Formula & Symmetry & System & Functional & Result \\
\hline
zircon-type O$_4$ScV & - & - & a fit to the RPA's screening (on r²SCAN's bands) & inverse range of the screening 1.42 Å⁻¹ \\
Ga$_3$LaO$_6$ & C2/c & wavelength: 213, thickness: 1200, diameter: 40, bias: 3, gap: HSE06, bands: semilocal & a photodiode's simulation (drift-diffusion, with HSE06's gap and AMSET on r²SCAN's bands) & photodiode bandwidth 11.91 GHz; quantum efficiency at 213 nm 100 %; bandwidth-efficiency product 11.91 GHz; saturation current density 1846.9 A/cm² \\